Calculated properties

[hybrid DFT (HSE06)] near-interfacial oxygen vacancy in the SiO2/Si(110) system, 4.3 Å into the amorphous SiO2 from interface 1, at a site bonded to 2 Si (remark: one site in one model; one charge is only metastable; this method missed its lab check): Fermi level above the amorphous SiO2 VBM at which charge states +2 and 0 have equal formation energy = 2.22 eV, (+2/0) charge transition level below the CBM of amorphous SiO2 = 5.26 eV, +1/0 CTL with respect to the VBM of Si = -2.37 eV, (+1/0) charge transition level below the CBM of Si = 3.50 eV, Fermi level above the amorphous SiO2 VBM at which charge states +1 and 0 have equal formation energy = 1.17 eV, (+1/0) charge transition level below the CBM of amorphous SiO2 = 6.30 eV